Computed values

transition-state theory on ωB97M(2)//PBE0-D3(BJ) gives the gas-phase reaction HfCl3(NHtBu) → HfCl3(NH2) + Me2C=CH2 (remark: not checked against measurements) a log10 k_uni (s⁻¹) in the high-pressure limit at 200 °C of -15.9, a log10 k_uni (s⁻¹) in the high-pressure limit at 300 °C of -10.6 and a log10 k_uni (s⁻¹) in the high-pressure limit at 400 °C of -6.9. optB86b-vdW on r2SCAN geometries gives TaSi2 in P6222 an enthalpy of formation of -0.45 eV per atom. Experimentally, TaSi2 (P6222) has a formation enthalpy of -119.2 kJ/mol (298 K). HSE06 on r2SCAN geometries gives a Zn atom (neighbours O at 1.94, 1.96 and 1.97 Å; nearest metal Ga at 2.81 Å; 2.0 Å from the defect) at an O vacancy (charge +1; the missing O was bonded to 1 In, 1 Ga and 1 Zn; nearest metals Ga at 1.5 Å, Zn at 2.0 Å, In at 2.4 Å, Zn at 3.0 Å and In at 3.6 Å) in amorphous InGaZnO4 of low density (5.24 g/cm³) (remark: a learned potential made the glass; this form is never the stable one in HSE06) an atomic s spin population ρs in the PAW sphere of 0.031 electrons, a p contribution to the atom's net spin in its projector augmented-wave (PAW) sphere of 0.036 electrons and an on-site d spin population (PAW sphere) of 0.021 electrons. HSE06 on r2SCAN geometries predicts that an O vacancy (charge +1; the missing O was bonded to 2 In and 2 Zn; nearest metals In at 2.1 Å, Zn at 2.2 Å, In at 2.3 Å, Zn at 2.5 Å and Zn at 3.5 Å) in a-In–Ga–Zn–O with cation ratio In:Ga:Zn = 2:1:1 (remark: not checked against measurements; a learned potential made the glass; it may ionize in a larger cell; this form is never the stable one in HSE06) has an In, Ga and H hyperfine-induced ESR width (SD of the full spectrum about its centre) of 206.0 mT, a standard deviation σ of the entire In, Ga and H hyperfine pattern in ESR after removing the nucleus with the largest contribution of 86.9 mT and a spin participation ratio (as a fraction of a cell of about 170 atoms) of 0.074. HSE06 on r2SCAN+rVV10 geometries predicts that Zr-doped CaTiO3 perovskite (5 Zr replacing Ti per 8 f.u.) (single quasi-random supercell, zero stress) (remark: not checked against measurements) has a total energy minus the combined energy of 0.375 CaTiO3 and 0.625 CaZrO3, each in the perovskite structure of 68.2 meV per formula unit. transition-state theory on ωB97M-V//r2SCAN+rVV10 predicts that the reaction P(SiH3)3(g) + Cl* → P(SiH3)2* + SiH3Cl(g) (exchange with a surface group; the two bonds swap partners) at a surface Ge atom next to Ge on Cl-passivated Si(001)-(2×1) (periodic surface cell, 2.36 nm²) (remark: not checked against measurements) has a base-10 logarithm of the rate constant (s⁻¹) at 800 °C, with the adsorbed state as the initial state of 5.4 and a base-10 logarithm of the rate constant (s⁻¹) at 1000 °C, with the adsorbed state as the initial state of 6.1. CCSD(T)//ωB97X-D3(BJ) predicts that the SiH3⁻ + Sn(SiH3)3 fragmentation channel in DEA to gaseous Sn(SiH3)4 (remark: not checked against measurements) has a thermochemical onset at 0 K of 1.37 eV. DFT (LDA) predicts that polar orthorhombic (Pca21) Hf0.5Zr0.5O2 with Zn on 6.25% of the cation sites and compensating vacancies on 3.12% of the O sites (stress-free, one quasi-random Hf15Zr15Zn2O62 cell, single domain, axis 1 the long one and 3 along the polarization as counted from fluorite) (remark: not checked against measurements) has a stiffness matrix element C11 of 359 GPa, a stiffness matrix element C22 of 381 GPa, a stiffness matrix element C33 of 388 GPa, a stiffness matrix element C23 of 137 GPa, a stiffness matrix element C13 of 123 GPa and a stiffness matrix element C12 of 153 GPa.